Computed values

When trigonal SrHgPaBr6 (P-31c) is calculated with r²SCAN+rVV10, the Pa local moment is 0.97 Bohr magnetons.

When MgPt2RhO6 (Cmmm) is calculated with r²SCAN, the Rh local moment is 0.23 Bohr magnetons.

When V5MoRh2 (Amm2) is calculated with r²SCAN, the Mo local moment is -0.23 Bohr magnetons.

We ran r²SCAN on hexagonal KPuO2 (P63/mmc) and found that its Pu local moment is 4.40 Bohr magnetons and its O local moment is -0.05 Bohr magnetons.

We ran r²SCAN on tetragonal Y5Pd2Ga (I4/mcm) and found that its Ga local moment is 0.04 Bohr magnetons.

We ran r²SCAN on Co5Rh2 (C2/c) and found that its Rh local moment is 0.88 Bohr magnetons.

When monoclinic Tl2Cu2CrSe4 (C2/m) is calculated with r²SCAN, the Cu local moment is -0.04 Bohr magnetons and the Cr local moment is 2.99 Bohr magnetons.

We ran r²SCAN on cubic LuRh3B (Pm-3m) and found that its Rh local moment is 0.15 Bohr magnetons.

We ran r²SCAN on tetragonal HfNi2Ir (P4/mmm) and found that its Hf local moment is -0.04 Bohr magnetons, its Ni local moment is 0.28 Bohr magnetons and its Ir local moment is 0.09 Bohr magnetons.

We ran r²SCAN on trigonal Rb3YbV2O8 (P-3m1) and found that its Yb local moment is 0.94 Bohr magnetons.

When tetragonal RbGdF4 (P4/mmm) is calculated with r²SCAN, the Gd local moment is 6.89 Bohr magnetons.

When cubic Cs2NaCmI6 (Fm-3m) is calculated with r²SCAN+rVV10, the Cm local moment m_Cm is 6.80 Bohr magnetons.